We ran rev-vdW-DF2 on adsorbed N(CH3)3 on Pt(111) (remark: this method missed its lab check on binding energies) and found that its free energy of adsorption with harmonic vibrational contributions at 200 °C and 10 Pa is -0.10 eV, its free energy of adsorption with harmonic vibrational contributions at 300 °C and 10 Pa is 0.15 eV and its free energy of adsorption with harmonic vibrational contributions at 400 °C and 10 Pa is 0.41 eV.
We ran r2SCAN+rVV10//rev-vdW-DF2 on C2H2 adsorption on Ni-terminated δ-Ni2Si(100), axes ordered b < a < c (remark: the same calculation in rev-vdW-DF2 missed its lab check on binding energies) and found that its free energy of adsorption with harmonic vibrational contributions at 200 °C and 10 Pa is -1.09 eV, its free energy of adsorption with harmonic vibrational contributions at 300 °C and 10 Pa is -0.83 eV and its free energy of adsorption with harmonic vibrational contributions at 400 °C and 10 Pa is -0.57 eV.